{"compound": "Li-substituted polar orthorhombic HfO2 with Li on 6.25% of cation sites and 4.69% of the O sites vacant to compensate it", "system": "unstressed, one Hf30Li2O61 SQS, uniform polarization inversion, polar → tetragonal → reversed polar", "method": "GGA-PBEsol", "remark": "the same calculation in r2SCAN+rVV10 missed its lab check; the tetragonal structure is distorted; real films switch at far lower fields", "E_c,int from the path's maximum slope, forward direction [MV/cm]": 9.0, "E_c (intrinsic, max. path slope, backward) [MV/cm]": 11.3}